DFT results

compound, symmetry, system, theory, ε(0)
K2PtS2, Cmc2_1, at 4 GPa, PBEsol, 8
KLiMgTe2, I-4m2, -, PBEsol, 12
Rb2BiSbO4, C2, uniaxial [100] strain of +1.5%, r²SCAN, 11
LaCoPoO6, P312, +1.5% (0001) biaxial strain, r²SCAN, 16